DFT results

Zr4N3 in I4/mmm, neutral N interstitial, 35-atom cell, N-rich / OFR2 (remark: doubtful: it includes the strain energy of another functional's geometry) / defect formation enthalpy ΔH_f -4.20 eV
KRbU2O6 in Fm-3m, #225 / hybrid DFT (HSE06) / magnetic moment 0.20 μB/atom
TiTaCo3Cu in R3m, #160 / DFT (PBEsol) / DOS within ~0.4 eV of E_F 1.340 states/eV per atom
K2LiCrF6 in Fm-3m, #225, K-site Tl, 1 in 8 / DFT (r2SCAN) / net magnetic moment of the simulation cell (spin only) 12 μ_B / largest on-site spin moment 2.838 μ_B
LaYSn2 in Pm, #6 / hybrid DFT (HSE06) / bulk modulus K 65 GPa
Fe3Pt in P63/mmc, #194 / DFT (r2SCAN) / heat of formation -0.14 eV/atom
LaRu2NiGa4 in R-3m / hybrid DFT (HSE06) (remark: doubtful: it includes the strain energy of another functional's geometry) / heat of formation -0.52 eV/atom
Ni2ZnAl2 in P-3m1, #164, neutral Al vacancy defect, 30-atom cell / SCAN+rVV10 / DOS within ~0.4 eV of E_F 0.453 states/eV per atom
La2Rh3Zn in R-3m, neutral Zn-on-Rh antisite, 24-atom cell / DFT (PBEsol) / DOS within ~0.4 eV of E_F 0.485 states/eV per atom
Pb3STeSe in C2/m, #12 / DFT (r2SCAN) (remark: doubtful) / average electron effective mass 0.16 m_0
Sr3MgIn in C2/c, #15, In-site Si, 1 in 6 / DFT (PBEsol) / lattice parameter a 5.727 Å / b 22.08 Å / length of lattice vector c 5.724 Å / ⟨d_NN⟩ (dopant site, 8-fold coordination) 3.363 Å / volume change per atom -1.597 %
ZnCdHg4S2Se4 in Cm, #8 / N12 / transverse sound velocity v_t of the polycrystalline aggregate 1.564 km s⁻¹ / Debye temperature derived from elastic moduli 175.0 K
MgCdIn4O8 in R3m, #160, neutral O vacancy defect (next to 3 In and 1 Mg), 28-atom cell / r2SCAN+D3(BJ)-ATM / calculated maximum bandgap in the neighbourhood of the Fermi energy 0.398 eV / calculated electronic gap between occupied and empty levels 0.398 eV
Sc6ZnSb2 in P-62m, neutral Sb vacancy, 27-atom cell, from the pure elements / hybrid DFT (HSE06) (remark: doubtful: it includes the strain energy of another functional's geometry) / defect formation enthalpy ΔH_f 4.18 eV
La4SnSbSe2 in P2/m, #10, neutral Sn vacancy defect, 32-atom cell / DFT-LDA / DOS within ~0.4 eV of E_F 0.457 states/eV per atom
NiIn3 in P42/mnm, #136, In-site Pb (6-fold site), 1 in 24 / hybrid DFT (HSE06) / substitutional energy 0.63 eV